Computed values

Calculations on AuTa8 in I4/mmm with r²SCAN yield an optical reflectivity R at 450 nm of 50 %, an optical reflectivity R at 550 nm of 57 %, an optical reflectivity R at 633 nm of 61 % and an optical reflectivity R at 650 nm of 62 %.
Calculations on Rh9La3B2As in P-3m1 with r²SCAN yield an optical reflectivity R at 450 nm of 49 %, an optical reflectivity R at 550 nm of 51 %, an optical reflectivity R at 633 nm of 53 % and an optical reflectivity R at 650 nm of 54 %.
With r²SCAN, we obtain for Mn2CoB2 in P4/mbm an optical reflectivity R at 450 nm of 49 %, an optical reflectivity R at 550 nm of 52 %, an optical reflectivity R at 633 nm of 53 % and an optical reflectivity R at 650 nm of 54 %.
With r²SCAN, we obtain for Al3GaNi2 in P-4m2 an optical reflectivity R at 450 nm of 38 %, an optical reflectivity R at 550 nm of 50 %, an optical reflectivity R at 633 nm of 68 % and an optical reflectivity R at 650 nm of 72 %.
With r²SCAN, we obtain for GaIn2Au in R3m an optical reflectivity R at 450 nm of 74 %, an optical reflectivity R at 550 nm of 77 %, an optical reflectivity R at 633 nm of 80 % and an optical reflectivity R at 650 nm of 80 %.
With r²SCAN, we obtain for Sr2InSn2 in P4/mnc an optical reflectivity R at 450 nm of 52 %, an optical reflectivity R at 550 nm of 50 %, an optical reflectivity R at 633 nm of 53 % and an optical reflectivity R at 650 nm of 54 %.
With r²SCAN, we obtain for AlGa2Ag4 in P-1 an optical reflectivity R at 450 nm of 73 %, an optical reflectivity R at 550 nm of 75 %, an optical reflectivity R at 633 nm of 76 % and an optical reflectivity R at 650 nm of 77 %.
Calculations on Zr2O in P-31m with r²SCAN yield an optical reflectivity R at 450 nm of 47 %, an optical reflectivity R at 550 nm of 49 %, an optical reflectivity R at 633 nm of 49 % and an optical reflectivity R at 650 nm of 49 %.